{"formula": "clean Si(100) (p(2×2), buckled dimers)", "case": "one impact of a neutral 15 eV Ar atom, incident along the normal, on a line that passes 1.79 Å from Si at the top and 0.84 Å from Si 1.4 Å below the top, slab at 0 K", "xc": "RPBE on r²SCAN geometries", "remark": "not checked against measurements; one trajectory, not a mean; too near zero to tell its sign", "lasting change in total energy on going from the undisturbed target and free incident particle to the relaxed target plus any departed particles at rest [eV]": 0.16}